DFT results

rVV10 gives TiPt₃S₆Te₂ in P3m1, trigonal (remark: without LO-TO splitting) a highest-frequency Γ mode without LO–TO splitting of 340 cm^-1. PBEsol predicts that V2W2CN3 in Pmm2 (remark: without LO-TO splitting) has a highest-frequency Γ mode without LO–TO splitting of 671 cm^-1.